DFT results

bare TiN(100), reaction [C4H9S]* + W(CO)6 → [C4H9S]W(CO)5* + CO at a full inhibitor layer of butanethiol (bound by BuSH → C4H9S* + ½ H2; 5.6 per nm²), less one molecule per cell,, 1.78 nm² cell by rev-vdW-DF2//r2SCAN+rVV10 (remark: not checked against measurements; a higher saddle may lie on the way; an unconfirmed saddle; the reference layer relaxed to a lower form) -> TS energy relative to separated reactants 2.86 eV
low-cristobalite SiO$_2$(101) carrying 4.9 single silanol (≡Si–OH) sites per nm², etch step (*NH)SiF3 + HF(g) + H2O(g) → *NH2 + H2O(g) + SiF4(g) (HF breaking the last Si-N back bond, with H2O as the proton's relay), cell area 1.63 nm² by HSE06-D3(BJ)//r2SCAN+rVV10 with a ωB97M-V cluster correction (remark: r2SCAN+rVV10 missed its lab check on barriers; a lower path may exist) -> ΔE‡ relative to the adsorbed reactants 0.96 eV, barrier height relative to the separated reactants -0.27 eV, activation energy E$_a$ of the reverse reaction from an intermediate 1.17 eV, overall reaction barrier, taken as the greatest climb from any state to a later one on the energy profile including desorption 0.96 eV